First-principles data

compound & case & theory & remark & result \\
\hline
a-SiO$_2$ (1 OH per 6 Si, Si$_{36}$O$_{75}$H$_6$ supercell) & one CO molecule & r2SCAN on r2SCAN+rVV10 geometries & not checked against measurements; the glass is a bond-switching model & binding energy at the deepest site in the host (free gas as zero, negative if bound, median across 5 cells) -0.11 eV \\
low-k organosilicate glass (SiCOH) with a 1:1 CH3:Si ratio (Si$_{22}$C$_{22}$O$_{33}$H$_{66}$ supercell) & one HCl molecule & r2SCAN on r2SCAN+rVV10 geometries & not checked against measurements; the glass is a bond-switching model & binding energy at the deepest site in the host (free gas as zero, negative if bound, median across 5 cells) -0.22 eV \\
phosphosilicate glass with one P to eight Si (modelled as Si32P4O74) & one H2 molecule & rev-vdW-DF2 on r2SCAN+rVV10 geometries & not checked against measurements; the glass is a bond-switching model & binding energy at the deepest site in the host (free gas as zero, negative if bound, median across 5 cells) -0.14 eV \\
organosilicate glass (SiCOH) with CH2 as a quarter of its bridges (modelled as Si32C16O48H32) & one H2O molecule & r2SCAN+rVV10 & not checked against measurements; the glass is a bond-switching model & binding energy at the deepest site in the host (free gas as zero, negative if bound, median across 5 cells) -0.57 eV; solution energy E$_{sol}$ including ZPE at the lowest-energy site (vs. the free gas, negative = bound, median of 5 cells) -0.48 eV \\
silicon oxycarbide (amorphous, 9 at% C, 0 at% H, model formula Si$_{42}$C$_{10}$O$_{64}$) & one H2 molecule & PBE0-D3(BJ) on r2SCAN+rVV10 geometries & not checked against measurements; the glass is a bond-switching model & binding energy at the deepest site in the host (free gas as zero, negative if bound, median across 5 cells) -0.15 eV \\
OSG (SiCOH) with two methyl groups per three Si atoms (modeled as Si$_{27}$C$_{18}$O$_{45}$H$_{54}$) & one CO2 molecule & PBE0-D3(BJ) on r2SCAN+rVV10 geometries & not checked against measurements; the glass is a bond-switching model & binding energy at the deepest site in the host (free gas as zero, negative if bound, median across 5 cells) -0.30 eV \\
densified a-SiO$_2$ & one CH4 molecule & r2SCAN on r2SCAN+rVV10 geometries & not checked against measurements; the glass is a bond-switching model & binding energy at the deepest site in the host (free gas as zero, negative if bound, median across 5 cells) 0.36 eV \\
Si$_4$O$_5$N$_2$ with an amorphous structure & one N2 molecule & PBE0-D3(BJ) on r2SCAN+rVV10 geometries & not checked against measurements; a learned potential made the glass & binding energy at the deepest site in the host (free gas as zero, negative if bound, median across 5 cells) -0.07 eV \\
HfSiO$_4$ with an amorphous structure & one N2 molecule & PBE0-D3(BJ) on r2SCAN+rVV10 geometries & not checked against measurements; a learned potential made the glass & binding energy at the deepest site in the host (free gas as zero, negative if bound, median across 5 cells) -0.31 eV \\
Al$_2$O$_3$ with an amorphous structure & one N2 molecule & r2SCAN on r2SCAN+rVV10 geometries & not checked against measurements; a learned potential made the glass; for the intact gas, which may also react with the glass & binding energy at the deepest site in the host (free gas as zero, negative if bound, median across 5 cells) 1.06 eV \\
borophosphosilicate glass with three B and two P to 14 Si (modelled as Si28B6P4O75) & one CO2 molecule & PBE0-D3(BJ) on r2SCAN+rVV10 geometries & not checked against measurements; the glass is a bond-switching model & binding energy at the deepest site in the host (free gas as zero, negative if bound, median across 5 cells) -0.38 eV \\
amorphous SiCN:H with a hydrogen content of 39 at.% (simulation cell Si$_{36}$N$_{22}$C$_{28}$H$_{54}$) & one NH3 molecule & r2SCAN on r2SCAN+rVV10 geometries & not checked against measurements; the glass is a bond-switching model & binding energy at the deepest site in the host (free gas as zero, negative if bound, median across 5 cells) -0.35 eV \\
Ta$_2$O$_5$ with an amorphous structure & one Ar atom & PBE0-D3(BJ) on r2SCAN+rVV10 geometries & not checked against measurements; a learned potential made the glass & binding energy at the deepest site in the host (free gas as zero, negative if bound, median across 5 cells) 0.31 eV \\
amorphous SiC:H dielectric whose H atomic fraction is 42% (represented by Si$_{40}$C$_{44}$H$_{60}$) & one H2 molecule & PBE0-D3(BJ) on r2SCAN+rVV10 geometries & not checked against measurements; the glass is a bond-switching model & binding energy at the deepest site in the host (free gas as zero, negative if bound, median across 5 cells) -0.13 eV \\
HfO$_2$ with an amorphous structure & one N2 molecule & rev-vdW-DF2 on r2SCAN+rVV10 geometries & not checked against measurements; a learned potential made the glass; for the intact gas, which may also react with the glass & binding energy at the deepest site in the host (free gas as zero, negative if bound, median across 5 cells) 1.47 eV \\
a-SiOₓ (x = 1.75, Si$_{40}$O$_{70}$ model) & one H2O molecule & r2SCAN+rVV10 & not checked against measurements; the glass is a bond-switching model & binding energy at the deepest site in the host (free gas as zero, negative if bound, median across 5 cells) -0.63 eV; solution energy E$_{sol}$ including ZPE at the lowest-energy site (vs. the free gas, negative = bound, median of 5 cells) -0.54 eV \\